Computed values

tetragonal C3 Si2 Sn1 (I-4m2) by DFT (PBEsol) -> conduction-band effective mass 0.29 mₑ
monoclinic Cs1 Ge1 I3 (P21/m) by SCAN (remark: doubtful: it includes the strain energy of another functional's geometry) -> ΔH_f -1.0 eV per atom
Mo1 S4 Se2 W2, isolated sheet, +3% biaxial strain in its plane by HSE03 (remark: doubtful) -> E_vac − E_CBM 4.5 eV
monoclinic Ge3 Ni4 Si1 (Pm) by DFT-LDA -> DOS near E_F (about ±0.2 eV) 0.323 states/eV per atom
Hf1 O3 Sn1, isolated sheet by HSE06@PBE -> calculated lowest direct bandgap 5.000 eV
HfGeSiO6 (P2) by optB88-vdW -> calculated lowest direct bandgap 4.526 eV
rhombohedral Bi (R-3m), -0.5% biaxial strain in the (0001) plane by vdW-DF -> lowest Γ-point phonon frequency excluding acoustic modes (imaginary reported as negative) 91.82 cm^-1
cubic Co1 Si1 (F-43m) by WC -> ΔH_f 0.4 eV per atom; vs expt.: Co1 Si1 (FeSi type, P213): formation enthalpy -24 kcal/mol